AuRhBa6 (C2/m) by r2SCAN+rVV10 => DOS at the Fermi level 0.71 per eV per atom